CuAu-type InCuS<sub>2</sub>, +3% biaxial strain in the (100) plane, other dimensions held by r²SCAN → average nearest-neighbor distance 2.404 Å, minimum first-shell coordination distance d<sub>min</sub> of S 2.359 Å, largest S–ligand distance in the first coordination shell 2.537 Å
La2IrGaSb in P4/mmm, on the lattice of La2CoGaSb by r²SCAN → average nearest-neighbor distance 2.673 Å, mean bond length between the Ir site and its 2 nearest neighbours 2.293 Å
Ru2Co in P63/mmc, on the lattice of Fe2Co by GGA-PBEsol → average nearest-neighbor distance 2.335 Å, mean bond length between the Ru site and its 8 nearest neighbours 2.493 Å
Ga<sub>2</sub>Ir<sub>2</sub>YMg in #164, +2% biaxial strain in the (0001) plane, other dimensions held by r²SCAN → average nearest-neighbor distance 2.694 Å, minimum first-shell coordination distance d<sub>min</sub> of Ir 2.550 Å, largest Ir–ligand distance in the first coordination shell 2.808 Å